Computed values

r²SCAN gives cubic nickel (space group Fm-3m) (at a temperature of 600 K) a frequency below which heat is carried (50%) of 172 cm-1 and a frequency below which heat is carried (90%) of 233 cm-1.